DFT results

compound & symmetry & method & result \\
\hline
Ba3Cu4As4 & C2/m & r²SCAN & mean Bader charge (Ba) 1.30 e; mean Bader charge (Cu) -0.02 e; mean Bader charge (As) -0.95 e \\
NbCo4B2 & Cmmm & r²SCAN & log moment slope with log volume 1.34; hydrostatic bulk modulus 253 GPa \\
KZnAs & P-6m2 & r²SCAN+rVV10 & mean Bader charge (K) 0.77 e; mean Bader charge (Zn) 0.35 e; mean Bader charge (As) -1.12 e \\
V2PtGe & P4/mmm & r²SCAN + spin-orbit coupling & magnetic anisotropy constant -2.13 MJ/m³; magnetic anisotropy energy -0.38 meV per magnetic atom \\